First-principles data

At the r2SCAN+rVV10 level, a 2-atom Ru cluster on α-cristobalite SiO2(101) with 4.9 Si-H per nm² (lowest form found, including any reaction with the surface) (remark: it reacts with the surface, and a lower structure may well be missing) shows a minimum Ru-Ru interatomic distance in the cluster of 2.24 Å, a d_min to surface H of 1.57 Å, a Bader charge transfer from the cluster to the support (positive when the cluster loses electrons) of -0.18 e, a cluster-projected net spin moment, Hirshfeld scheme of 1.9 μB and a cluster–substrate binding energy excluding the relaxation of the detached cluster (positive = bound) of 3.94 eV.